AM05 gives Ti3FeIrGa3 [No. 174] (remark: doubtful: it includes the strain energy of another functional's geometry) a formation energy from the elements of -0.58 eV/atom.